Calculated properties

alpha-alumina (R3̄c, rhombohedral), interstitial Ru atom (Ruᵢ), charge +3, spin 1/2, about C1 symmetry, nucleus: Ru with 6 O at 1.93 to 2.07 Å and 1 Al at 2.26 Å, part of the defect and with the most spin | PBEsol on HSE06 geometries (remark: not checked against measurements) | ¹⁰¹Ru nuclear quadrupole coupling constant e²qQ/h: -179 MHz